Computed values

Within BEEF-vdW, ordered Hf0.5Ti1.5Mn in #123 is found to have a density of electronic states g(E) within roughly 0.4 eV on either side of the Fermi level of 1.299 states/eV per atom.
Sc-site W in ScRhPt2 in #123 (1 out of 8) was studied in r²SCAN, where its density of electronic states g(E) within roughly 0.4 eV on either side of the Fermi level equals 0.688 states/eV per atom.
Within HISS, LaCu3P2 in C2/m is found to have a density of electronic states g(E) within roughly 0.4 eV on either side of the Fermi level of 0.126 states/eV per atom.
Within PBEsol, Nb substituting for Zr in ZrIrPtZn in I-4m2 (1 in 8) is found to have a density of electronic states g(E) within roughly 0.4 eV on either side of the Fermi level of 0.327 states/eV per atom.